Within rev-vdW-DF2, Ir(100) with adsorbed CC(C)O is found to have a shortest bond from adsorbate C to surface Ir of 1.94 Å, a C-C bond length within the adsorbate of 1.50 Å and a C-O bond length within the adsorbate of 1.20 Å.